Computed values

monoclinic MgZnGeSeBrCl3 (Pm); r²SCAN; cell volume per atom: 27.1 Å³ per atom